MgCd2Zn2S5(010) (Cm), 3.9 Å film / HSE06 / E_vac − E_VBM: 6.8 eV
AlB2-type VB2 (P6/mmm), Mo substituting for V, 1 in 8 / SCAN / N(E) within ~0.4 eV of E_F: 0.363 states/eV per atom